DFT results

formula, symmetry, method, calculated bandgap [eV]
SrZr4(AsO4)6, R-3, GW (G0W0@r2SCAN), 7.58
K2NiP2, Cmcm, DD-r2SCANH, 1.69